crystal, space group, theory, result
Hg-1223, No. 123, r2SCAN+U, Cu spin moment magnitude (with SOC) 0.55 Bohr magnetons
LaPSeSr, No. 160, r2SCAN+rVV10, convex hull distance ΔE_hull 65 meV atom⁻¹; E_coh 5.14 eV per atom; ρ 4.78 g/cm³
AsNiO₆V, No. 163, r2SCAN+U, average volume per atom 9.9 Å3/atom
F₇K₂Li₂Sr, No. 12, r2SCAN shifted to the HSE06 gap, threshold energy for direct absorption of 10 per micrometer 0.63 eV; ideal solar cell efficiency for a 0.5 μm thick absorber with direct absorption only 17.8 %